Calculated properties

## SiCl2I2(ads) → SiClI2(ads) + Cl(ads) on Si-terminated TaSi2(10-12)
rev-vdW-DF2 results
chlorine-silicon distance in the activated complex (bond being broken): 2.17 angstrom
TS imaginary mode frequency with a frozen slab (absolute value): 76 cm-1
total net Bader charge of the adsorbed species in the TS geometry: -0.19 e
ΔZPE‡ (forward): -0.01 eV

## Mo in place of one Si atom in the top plane of the Co/Si-terminated CoSi(100) surface
r²SCAN+rVV10 on rescaled rev-vdW-DF2 geometries results
remark: the same calculation in rev-vdW-DF2 missed its lab check on pure metals; the slab may have a lower magnetic state
impurity segregation energy, E(this site) − E(same site type 4.4 Å deep): -0.23 eV

## diamond-cubic Ge, hydrogen–hydrogen complex (H_i–H_i), at the measured lattice, charge 0, atom: Ge with 4 Ge at 2.44 to 2.45 Å, 4.8 Å from the defect
PBEsol ΔSCF on r²SCAN geometries results
remark: such values missed their lab check; one k-point can split like atoms by about 0.3 eV
Ge 2p core-level shift relative to the perfect crystal: -0.02 eV

## aqueous cleavage of the Si-N bond of Si(OH)3-N(SiH3)2 (a cluster model of silicon nitride) by HO2⁻ (keeping its O-O bond), explicit solvation by 3 further H2O, 1 mol dm⁻³ etchant, by an associative mechanism
ωB97M-V/SMD//B3LYP-D4 results
remark: this method missed its lab check; in ωB97M-V/SMD it lies below a neighboring minimum, so is no barrier from that side
relative Gibbs energy of TS2 (hydrogen transfer, 25 °C, separated reactants as zero): 47.7 kJ/mol
G(TS3, Si-N breaking) − ΣG(isolated reactants) at 25 °C: 47.7 kJ/mol

## the gas-phase dissociative electron attachment e⁻ + dmamp → (CH3)2NCH2C(CH3)2⁻ + O, parent molecule: 1-dimethylamino-2-methyl-2-propoxyl radical
CCSD(T)//ωB97X-D3(BJ) results
remark: not checked against measurements
thermochemical threshold at 0 K: 3.66 eV

## sphalerite-type CdTe, substitutional iron impurity at the cadmium site (FeCd), μi = μi(pure element) for every species
HSE results
remark: a hybrid suits this metal reservoir poorly; not checked against measurements
energy of defect formation with the Fermi level at the gap centre: 0.40 eV
most stable charge state with the Fermi level at midgap: 0.00 e
formation energy at the VBM for charge state 0: 0.40 eV

## dissociation of RhClBr2⁻ into RhClBr⁻ and Br in the gas phase
ωB97M-V//ωB97X-D3(BJ) results
remark: not checked against measurements; a ground state's spin is unsure
dissociation energy D_0: 2.24 eV

## CH3C(CH2)N(ads) → CH3C(CH)N(ads) + H(ads) on Si-terminated Mo3Si(110)
rev-vdW-DF2 results
carbon-hydrogen distance in the activated complex (bond being broken): 1.42 angstrom
TS imaginary mode frequency with a frozen slab (absolute value): 840 cm-1
total net Bader charge of the adsorbed species in the TS geometry: -1.92 e
ΔZPE‡ (forward): -0.14 eV